DFT results

crystal, case, method, remark, lowest-energy charge state throughout the 4H-SiC gap [e]
C on Si's site near the interface of SiO2 on 4H-SiC(1-100), "5.8 Å into the amorphous SiO2 from interface 1, at a site bonded to 4 O", TASK, one site in one model; shallow levels aren't counted; includes a wider rearrangement of the stack, 0.00